Calculated properties

[HISS] Ba3Ge4 (Immm), (010) surface, 5.0 Å film: calculated band gap = 0.00 eV
[DFT-r2SCAN] KClF6(11-20) (No. 148), film thickness 3.7 Å: calculated band gap = 3.05 eV
[DFT-HSE06] Mg6AuZn (I4/mmm), (100) surface, 9.1 Å film: calculated band gap = 0.00 eV
[DFT-HSE06] TiPd4 (No. 87): calculated band gap = 0.00 eV
[DFT-PBEsol] LiNbO3-type MgTiO3(11-20), film thickness 7.6 Å: calculated band gap = 3.07 eV; vs experiment: bulk MgTiO3 (geikielite, R-3): band gap = 3.7 eV
[r2SCAN+rVV10] Y3NiIn2Ga3 (P-62m), (10-10) surface, 6.1 Å film: calculated band gap = 0.00 eV
[DFT (LDA)] La3CoAl3Sn2(10-10) (No. 189), film thickness 19.2 Å: calculated band gap = 0.00 eV
[DFT-HSE06] TiNbNi2Zn2, (10-10) thin film, ca. 15 Å thick, outermost nickel exchanged for cobalt: calculated band gap = 0.00 eV